First-principles data

r²SCAN+rVV10 run on a shorted capacitor of wurtzite Al0.67Sc0.33N (0001) between Pt(111) electrodes, 8 cation planes thick, ordered alloy with zigzag chains of the rarer cation, fcc Pt strained to fit the film, abrupt single-domain model, with Sc in place of all the outermost cations at its top interface (remark: not checked against measurements; such voltages were far off in lab checks, mostly with the wrong sign) finished: built-in bias from the top-minus-bottom electron barrier difference at zero electric displacement = 0.62 V